{"compound": "monoclinic SSe₅Y₆", "space_group": "C2/m", "method": "DFT (r2SCAN)", "E_f [eV atom⁻¹]": -2.06}
{"compound": "tetragonal LaMg₄Ni₂", "space_group": "P4₂/mnm", "method": "DFT (r2SCAN)", "E_f [eV atom⁻¹]": -0.13}